When the reaction Al(Me-amd)(C2H5)* → Al(C2H5)* + Me-amd* on Al/Cu-terminated θ-CuAl2(101) (Me-amd: N,N'-dimethylacetamidinate) is calculated with rev-vdW-DF2 (remark: DFT didn't follow the whole path), the length of the breaking Al-N bond in the transition state is 2.76 Å, the rigid-slab imaginary frequency at the first-order saddle point, given as a positive number is 87 cm⁻¹, the total net Bader charge of the adsorbed species in the TS geometry is -0.30 e and the zero-point vibrational energy correction to the forward reaction barrier is -0.02 eV.
When the first intermediate in the aqueous cleavage of the Ge-N bond of GeF3-NH2 (a cluster model of the oxidised surface of a nitride of Ge) by acid hydrolysis with H3O⁺ (3 further explicit waters, etchant at 1 mol/L, associative path; at this point: adduct) is calculated with B3LYP-D4/C-PCM, the Ge–N_LG distance (LG: leaving group) is 1.835 Å, the Ge-O bond length (entering group) is 2.026 Å and the angle θ between the newly formed bond and the bond to the leaving group (LG) is 88 deg.
We ran DFT (r2SCAN) on hydrogen at an interstitial site complexed with tantalum incorporated on the hafnium sublattice in Hf1 O4 Zr1 in No. 7 (polar orthorhombic phase, Hf and Zr in alternate (001) planes, charge -1, C1 symmetry, local vibrational mode: the highest of 3, mainly a stretch of Ta-H) and found that its harmonic vibrational frequency is 1659 cm⁻¹ and its wavenumber ν̃ in the harmonic approximation for ²H on the defect's H site is 1182 cm⁻¹.
We ran r2SCAN ΔSCF on germanium incorporated on the aluminum sublattice complexed with chlorine incorporated on the oxygen sublattice in α-Al₂O₃ in No. 167 (charge -2, atom: Ge with 3 O at 2.05 to 2.11 Å, 1 Al at 2.46 Å and 1 Cl at 2.65 Å, part of the defect) (remark: such values missed their lab check) and found that its Ge 2p core-level binding energy shift relative to substitutional Ge on the Al site in charge state +1 is -5.93 eV, its initial-state term of ΔEB(Ge 2p) (reference: Ge on the Al site, defect charge +1) is -5.28 eV and its Ge 2p XPS shift due to final-state effects (referenced to germanium substituting for aluminum in the +1 charge state) is -0.65 eV.
When fluorine incorporated on the oxygen sublattice complexed with fluorine incorporated on the oxygen sublattice in rutile TiO₂ in No. 136 (charge +1, spin 1/2, about C1 symmetry, nucleus: O with 3 Ti at 1.86 to 2.04 Å, 2.04 Å from the atom with the most spin) is calculated with hybrid DFT (HSE06) (remark: this charge is never the stable one), the ¹⁷O A-tensor eigenvalue of smallest magnitude is 0.69 MHz, the intermediate-magnitude principal value of the ¹⁷O hyperfine tensor is 7.42 MHz, the principal component of A(¹⁷O) with the largest absolute value is 8.65 MHz and the core spin-polarisation contribution to A_iso(¹⁷O) is -0.93 MHz.
We ran LAK ΔSCF on r2SCAN geometries on an In atom (neighbours O at 2.19, 2.23, 2.23, 2.29 and 2.42 Å; H at 1.78 Å; nearest metal Zn at 2.94 Å; 1.78 Å from the defect) at an O vacancy holding one H (charge -1; as H on metal; the missing O was bonded to 4 In; nearest metals In at 1.7 Å, In at 1.9 Å, In at 2.6 Å, In at 2.6 Å and In at 4.0 Å) in amorphous In-Ga-Zn oxide (In:Ga:Zn = 10:1:1) (remark: not checked against measurements; a learned potential made the glass; it may ionize in a larger cell; metals trap two of the electrons, and in HSE06 such forms are almost never as stable as charge +1; without the cell's charged background, about 0.2 eV higher per unit of positive charge) and found that its In 3d chemical shift in binding energy, referenced to the average of all In sites in the defect-free film is -0.01 eV.
We ran r2SCAN+rVV10//rev-vdW-DF2 on the CoSi₂(110) surface reaction SiH₃N(C(CH₃)(NCH(CH₃)₂))(CH(CH₃)₂) → iPr-amd + SiH₃ (Co/Si termination, all species adsorbed) (iPr-amd: N,N'-diisopropylacetamidinate) (remark: the same calculation in rev-vdW-DF2 missed its lab check; a lower, chelated state may have been missed; the path may rise further; it probably has a faster way to split; only an estimate, as no saddle converged) and found that its Ea from the adsorbed reactant is 0.01 eV.
When the ligand transfer O* + TaF5 → O-TaF4* + F*, which hands F to a top Mo atom (originally bonded to 6 O) on clean α-MoO₃(010) surface (surface unit cell of 1.29 nm²) is calculated with ωB97M-V//r2SCAN+rVV10 (remark: not checked against measurements; the slab may be too thin), the reactant adsorption energy before reaction (negative means binding) is -0.76 eV and the minimum ΔE_rxn over the sites sampled (separated reactants → product) is -0.06 eV.
We ran PBEsol ΔSCF on r2SCAN+rVV10 geometries on a surface Hf atom (bonded to 4 O and 3 H, and to B of the adsorbate; 0.8 Å below the adsorbate-free surface's top heavy atom) beside reacted B2H6 (split into BH2 (on Hf and O) and BH4 (on Hf)) on clean m-HfO₂(001) (coverage = 0.95/nm2) (remark: its lab check passed, but had no case like this; the surface is metastable, as it has a lower form; its calibration, in a metal, may not carry over; other products may be lower; less sure for a transition metal in a compound) and found that its Hf 4f7/2 BE (vs. E_vac of the adsorbate-free surface, one-point calibration to experiment) is 21.62 eV.
When HCHO adsorbed on Rh(111) precovered with 1.9 (MeCp) per nm² (1.57 nm² cell) is calculated with r2SCAN+rVV10//rev-vdW-DF2 (remark: the same calculation in rev-vdW-DF2 missed its lab check on clean surfaces; the slab's lower magnetic state isn't used; the clean surface's cell may differ in width), the adsorption energy relative to that on the clean surface (positive = destabilized) is 0.07 eV.
When PF₃-precovered Ru(0001) (2.9 PF₃ per nm²) with adsorbed CH₃OH (1.02 nm² surface supercell) is calculated with RPBE//rev-vdW-DF2 (remark: the same calculation in rev-vdW-DF2 missed its lab check on clean surfaces), the surface binding energy of the adsorbate, Eb (negative if bound) is -0.20 eV and the adsorption energy relative to that on the clean surface (positive = destabilized) is -0.08 eV.
When polar orthorhombic (Pca21) HfO2 with S on 1.56% of the anion sites (stress-free, Hf32O63S cell, uniform polarization reversal with the polar and spacer layers swapping roles) is calculated with DFT (r2SCAN) (remark: the same calculation in r2SCAN+rVV10 missed its lab check; real films switch at far lower fields), the Ec (intrinsic, max. path slope, forward) is 14.9 MV/cm and the backward intrinsic coercive field (maximum-slope estimate from the switching path) is 17.1 MV/cm.
We ran r2SCAN+rVV10 on a polar Pca2_1 Hf₀.₅Zr₀.₅O₂(001) slab between the Ti faces of two TiN(111) electrodes shorted together (8 cation planes thick, ordered alloy, rock-salt TiN strained to fit the film, abrupt single-domain model, polarization counted from cubic fluorite, with La in place of all the outermost cations and 1/2 O removed for each outermost cation at its top interface, polarized toward the top interface, planes counted from the interface that the polarization points away from) (remark: not checked against measurements) and found that its Fermi-level density of states of cation layer 1 is 0.22 per eV per cation, its Fermi-level density of states of cation layer 2 is 0.011 per eV per cation, its Fermi-level density of states of cation layer 3 is 0.0015 per eV per cation, its Fermi-level density of states of cation layer 4 is 0.00015 per eV per cation, its Fermi-level density of states of cation layer 5 is 0.00019 per eV per cation and its Fermi-level density of states of cation layer 6 is 0.0018 per eV per cation.
When a Hf atom (in C9H24HfN3; bonded to 3 N, and to 2 O of the surface) of reacted Hf(NEtMe)4 (split into C9H24HfN3 (on Mo and O) and C3H8N (on Mo)) on Mo(110), with half a layer of O in threefold hollows (2×1) (coverage 0.55 per nm²) is calculated with r2SCAN ΔSCF on r2SCAN+rVV10 geometries (remark: not checked against measurements; other products may be lower; less sure for a transition metal in a compound), the core-level Hf 4f7/2 binding-energy shift (relative to Hf bonded to 4 N in gaseous Hf(NEtMe)4, after adding the adsorbate-free surface's work function) is 0.57 eV, the initial-state part of the Hf 4f7/2 shift (relative to Hf bonded to 4 N in gaseous Hf(NEtMe)4, after adding the adsorbate-free surface's work function) is 2.35 eV and the final-state (screening) part of the Hf 4f7/2 shift (relative to Hf bonded to 4 N in gaseous Hf(NEtMe)4, after adding the adsorbate-free surface's work function) is -1.78 eV.
We ran CCSD(T)//ωB97X-D3(BJ) on the gas-phase protolysis AlH(CH3)2 + HN(CH3)2 → AlH(N(CH3)2)(CH3) + CH4 (remark: the same calculation in ωB97M-V missed its lab check on activation energies) and found that its enthalpy of the singlet transition state relative to the separated reactants at 298 K is 8.6 kJ/mol.
We ran DFT (r2SCAN) on hydrogen at an interstitial site complexed with nitrogen incorporated on the phosphorus sublattice in cubic GaP (charge -1, C2v symmetry, local vibrational mode: the 3rd highest of 6, a bend or wag of H across its bonds to Ga and Ga) (remark: the cell may be too small) and found that its harmonic vibrational frequency is 788 cm⁻¹ and its harmonic frequency calculated in the 64-atom host supercell with one k-point is 806 cm⁻¹.